DFT results

| formula | case | method | remark | result | experiment |
|---|---|---|---|---|---|
| crystalline MoZrC2 on amorphous HfO2 with 2 O/nm² between them | - | r²SCAN | a learned potential made the glass; this method failed its lab check | WF_eff 3.859 eV | - |
| Al(111) bonded to Mg-ended aluminium diboride-type MgB2(0001) | - | r2SCAN+rVV10 | - | W_sep 1.85 J/m2; min(W_sep, 2γ_metal) 1.85 J/m2; film–substrate separation 2.60 Å | - |
| Cmcm YGe3(010)/R-3 ZnPtF6(11-20) interface | - | r2SCAN+rVV10 with HSE06 band edges | this method failed a lab check: a barrier's change between two metals on one substrate | n-type Schottky barrier 0.59 eV; p-type Schottky barrier 3.68 eV | - |
| AlGaN2(10-10) with a CoGa overlayer | - | r²SCAN | - | specific interfacial energy 1.66 J/m2 | - |
| P-3m1 BaMg2P2(0001) on P-3m1 Tm2O2S(0001) | - | r2SCAN+rVV10 | - | W_sep 0.77 J/m2; smallest cross-interface atomic separation 2.10 Å; interface dipole 0.16 eV | - |
| InGaAs2(001) with a Pd2B overlayer | - | r²SCAN | - | specific interfacial energy 0.47 J/m2 | - |
| CdSe(000-1) with a Cu overlayer | - | r²SCAN | - | specific interfacial energy 0.97 J/m2 | - |
| diamond(100) with a Zr3In overlayer | - | r2SCAN with HSE06 band edges | this method failed its lab check | n-type Schottky barrier 3.94 eV; p-type Schottky barrier 1.36 eV | - |
| Fe(110) bonded to SiO2(100) (rutile type) | - | r2SCAN+rVV10 | this method failed a lab check: a work of adhesion's change between two substrates | W_sep 0.78 J/m2; min(W_sep, 2γ_metal) 0.78 J/m2; equilibrium contact angle 137 degrees | Fe on SiO2: work of adhesion 0.913 J/m² (1873 K, liquid metal, in H2, sessile drop) |
| I-42d CuBS2(103) on Fd-3m C(111) | - | r2SCAN+rVV10 | - | smallest cross-interface atomic separation 1.65 Å | - |
| Zn(0001) bonded to Hf-ended aluminium diboride-type HfB2(0001) | - | r2SCAN+rVV10 | - | W_sep 3.37 J/m2; min(W_sep, 2γ_metal) 1.15 J/m2; equilibrium contact angle 0 degrees; film–substrate separation 2.19 Å | - |
| I-42d CuAlTe2(110) with a F-43m CdSe(110) overlayer | - | HSE06 | - | band offset VBM(CdSe) − VBM(CuAlTe2) -1.04 eV | - |
| Pnma TiSi(110) on C2/m Ga4GeO8(001) | - | r2SCAN+rVV10 | this method failed a lab check: work of separation | W_sep 1.90 J/m2 | - |
| junction between GaN and Ga0.875Al0.125N on AlN(0001) | - | HSE06 + SOC | this method failed a lab check: barrier for holes | band offset VBM(GaN) − VBM(Al0.125Ga0.875N) 0.114 eV | - |
| Cm AlGa3N4(010) [wurtzite (11-20)] with a P-4m2 InGaP2(100) [zincblende (110)] overlayer | - | r2SCAN+rVV10 with HSE06 band edges | - | band offset VBM(InGaP2) − VBM(AlGa3N4) 1.38 eV; band offset CBM(InGaP2) − CBM(AlGa3N4) -0.57 eV | - |
| diamond(111) with a Nb2AlC overlayer | - | r2SCAN with HSE06 band edges | this method failed its lab check | n-type Schottky barrier 4.41 eV; p-type Schottky barrier 0.89 eV | - |
| P4_2/m PdS(110) on Pnma YF3(010) | - | r2SCAN+rVV10 | - | W_sep 0.32 J/m2; smallest cross-interface atomic separation 2.61 Å; interface dipole -0.29 eV | - |
| Al2O3–largely disordered Be3Pb interface, with 7 interfacial O atoms per nm² | - | r2SCAN with HSE06 band edges | a learned potential made the glass; doubtful | p-type Schottky barrier 4.708 eV | - |
| Si(111) with a Pd2Ga overlayer | - | r²SCAN | - | specific interfacial energy 0.35 J/m2 | - |
| junction between SrTi0.75Zr0.25O3 and LaY0.25Al0.75O3 on SrTiO3(001) | - | a dielectric-dependent hybrid + SOC | - | band offset VBM(SrZr0.25Ti0.75O3) − VBM(LaAl0.75Y0.25O3) -0.073 eV; calculated energy gap of SrTi0.75Zr0.25O3 3.737 eV; calculated energy gap of LaY0.25Al0.75O3 6.404 eV | - |
| AlGaN2(000-1) with a ScCu2Ga overlayer | - | r2SCAN with HSE06 band edges | this method failed its lab check | n-type Schottky barrier 1.88 eV; p-type Schottky barrier 2.30 eV | - |
| C2/m TaTe2(20-1) on P-6m2 InSe(0001) | - | r2SCAN+rVV10 | this method failed a lab check: work of separation | W_sep 0.26 J/m2 | - |
| GaAs/Sc0.9Al0.1O1.5 interface | - | dielectric-dependent PBE0 | a learned potential made the glass; this method failed its lab check | calculated energy gap of the insulator 5.960 eV | - |
| Pt in place of Ti at the interface of TiSi(010) on Si(110) | 1.59×10¹⁴ per cm² | r²SCAN | another sort of site lies lower; a nearly equal site gives another shift; an idealized interface; this method failed its lab check | change in the conduction-band Schottky barrier with dopant segregation (doped − undoped) -0.03 eV | - |